Compound  Space group  Method  Volume [Å³/atom]
Sn5SiC6  P31m  DFT (PBEsol)  14.8